First-principles data

Calculations on SiClF$_3$ adsorbed at the (011) face of PtSi with Si termination (axis convention b < a < c) with optB88-vdW//rev-vdW-DF2 (remark: the same calculation in rev-vdW-DF2 missed its lab check) yield an E$_{ads}$ (negative if bound) of -0.37 eV and a formation energy referenced to gas-phase HF, SiH$_4$, HCl and H$_2$ of -5.19 eV. With RPBE-D3//r2SCAN+rVV10, we obtain for HfCl$_4$ on mono-H-terminated Ge(100)-(2×1), both dimer atoms carrying one H each (coverage 0.78 × 10¹⁴ cm⁻², molecular state) (remark: not checked against measurements) an adsorption energy E$_{ads}$ (negative = exothermic) of -0.53 eV. Calculations on Ir(211) with adsorbed CF$_3$C(O)CCOH with rev-vdW-DF2 (remark: this method missed its lab check) yield an E$_{ads}$ (negative if bound) of -4.36 eV and a formation energy referenced to gas-phase H$_2$O, CH$_4$, HF and H$_2$ of 5.85 eV. With RPBE-D3//r2SCAN+rVV10, we obtain for adsorbed BCl$_3$ on β-Si$_3$N$_4$(0001) terminated with 6.0 F plus 6.0 NH per nm² (coverage 0.67 × 10¹⁴ cm⁻², molecular state) (remark: not checked against measurements) an adsorption energy E$_{ads}$ (negative = exothermic) of -0.32 eV. Calculations on CF4 adsorbed on bare Cu2O(111) (coverage 0.81 per nm², intact) with HSE06-D3//r2SCAN+rVV10 (remark: not checked against measurements; the surface is metastable, as it has a lower form) yield an adsorption energy E$_{ads}$ (negative = exothermic) of -0.19 eV. With r2SCAN+rVV10, we obtain for RuO$_4$ on Si(100)(2×1) with a single OH and a single H on each dimer, the OH groups aligned on one side of the row (coverage 0.85 × 10¹⁴ cm⁻², molecular state) (remark: not checked against measurements; the gap nearly closes, so it's sensitive to the cell and method; at best metastable, as a reacted form is lower in r2SCAN+rVV10; a bond of the surface opens) an adsorption energy E$_{ads}$ (negative = exothermic) of -2.82 eV. With RPBE-D3//r2SCAN+rVV10, we obtain for pyridine adsorbed on amorphous HfO2 with 6.7 OH per nm² (coverage 0.84 × 10¹⁴ cm⁻², molecular state) (remark: not checked against measurements; one small patch, and a learned potential made the glass) an adsorption energy E$_{ads}$ (negative = exothermic) of -1.26 eV. With optB88-vdW//rev-vdW-DF2, we obtain for HCl on Al-terminated Al$_3$Ta(110) (remark: the same calculation in rev-vdW-DF2 missed its lab check) an E$_{ads}$ (negative if bound) of -0.30 eV. Calculations on BCl3 adsorbed on α-cristobalite SiO2(101) with 4.9 F per nm² (coverage 0.61 per nm², intact) with HSE06-D3//r2SCAN+rVV10 (remark: not checked against measurements) yield an adsorption energy E$_{ads}$ (negative = exothermic) of -0.37 eV. With r2SCAN+rVV10, we obtain for WOCl$_4$ on 2×1-reconstructed Si$_{0.5}$Ge$_{0.5}$(100) with both atoms of each dimer capped by one H (coverage 0.82 × 10¹⁴ cm⁻², molecular state) (remark: not checked against measurements; the gap nearly closes, so it's sensitive to the cell and method; one random arrangement of the alloy) an adsorption energy E$_{ads}$ (negative = exothermic) of -0.71 eV. Calculations on SiI4 adsorbed on Ni/Si-terminated NiSi(111) with r2SCAN+rVV10//rev-vdW-DF2 (remark: the same calculation in rev-vdW-DF2 missed its lab check; some starts fell apart, so it may be short-lived) yield an E$_{ads}$ (negative if bound) of -0.85 eV and a reaction energy to form it from the gases HI, SiH$_4$ and H$_2$ of -3.61 eV. Calculations on SiH3(NMe2) adsorbed on W(110), with half a layer of O in threefold hollows (2×1) (coverage 0.88 per nm², intact) with vdW-DF2 (remark: not checked against measurements; partly dissociated, with a bond stretched by over 18%; at best metastable, as a reacted form is lower in r2SCAN+rVV10) yield an adsorption energy E$_{ads}$ (negative = exothermic) of -0.42 eV. Calculations on Co(iPr-amd)2 adsorbed on Si-terminated CoSi2(111) (iPr-amd: N,N'-diisopropylacetamidinate) with RPBE//rev-vdW-DF2 (remark: the same calculation in rev-vdW-DF2 missed its lab check; may be bound too weakly, as this method favours another spin) yield an E$_{ads}$ (negative if bound) of 0.87 eV and a reaction energy to form it from solid cobalt and gaseous CH$_4$, NH$_3$ and H$_2$ of 19.31 eV. Calculations on InMe3 adsorbed on bare monoclinic ZrO2(-111) (coverage 0.75 × 10¹⁴ cm⁻², molecular state) with HSE06-D3//r2SCAN+rVV10 (remark: not checked against measurements) yield an adsorption energy E$_{ads}$ (negative = exothermic) of -1.62 eV. With optB88-vdW//rev-vdW-DF2, we obtain for HI adsorbed on Mo/N-terminated β-Mo2N(001) (remark: the same calculation in rev-vdW-DF2 missed its lab check) an E$_{ads}$ (negative if bound) of -0.82 eV. Calculations on aniline adsorbed on a free monolayer of MoS2 (coverage 0.72 per nm², intact) with rev-vdW-DF2//r2SCAN+rVV10 (remark: not checked against measurements) yield an adsorption energy E$_{ads}$ (negative = exothermic) of -0.61 eV.